First-principles data

Within r2SCAN+D3(BJ)-ATM, the Y-Nb-Sn compound YNbSn (space group #129) is found to have a N(E) within ~0.4 eV of EF of 0.759 states/eV per atom.
S substituting for Te (site 1 of 3) in Sc4SiTe3 (space group P2/c) (1 in 12) was studied in LDA, where its N(E) within ~0.4 eV of EF equals 0.476 states/eV per atom.
Within LDA, Ag substituting for Au in Ti4AuC2As (space group P-6m2) (1 in 4) is found to have a N(E) within ~0.4 eV of EF of 0.676 states/eV per atom.
CaPdAgZn (space group R3m) was studied in r²SCAN, where its N(E) within ~0.4 eV of EF equals 0.375 states/eV per atom.